OFR2 predicts that W5Ta2Mo2 (Immm) (remark: doubtful: it includes the strain energy of another functional's geometry) has an energy of mixing from W5Mo4 and W5Ta4 in the I4/mmm structure of -71.67 meV/atom.